{"compound": "gaseous ZrF3(OH)", "system": "name: trifluoro(hydroxo)zirconium", "method": "ωB97X-D3(BJ)", "Hirshfeld charge on Zr [e]": 1.01, "Hirshfeld charge q(F) per atom [e]": -0.28, "sum of Hirshfeld atomic charges over the OH ligand [e]": -0.18}